{"formula": "RuCoNi2", "sg": "Cc", "case": "-1.2% uniaxial strain along [100]", "xc": "SevenNet-l3i5 (machine-learned potential)", "volume [Å³ per atom]": 11.5}
{"formula": "orthorhombic ordered Zr0.25Ti0.75Si2", "sg": "Amm2, No. 38", "case": "-0.8% uniaxial strain along [010]", "xc": "PBEsol", "volume [Å³ per atom]": 14.5}
{"formula": "rhombohedral GeSi3C", "sg": "R3m, No. 160", "case": "+3.6% biaxial strain in the (0001) plane", "xc": "MACE-MPA-0 (machine-learned potential)", "volume [Å³ per atom]": 17.6}
{"formula": "tetragonal ordered InP0.5As0.5", "sg": "P-4m2, No. 115", "xc": "r2SCAN", "volume [Å³ per atom]": 27.1}